According to r2SCAN+U, a (111)-oriented monoclinic CoTcAs2O6 surface [No. 15] (on: cation) has a CO adsorption energy at a metal or metalloid cation site of -0.76 eV and a H2O adsorption energy at a metal or metalloid cation site of -1.02 eV.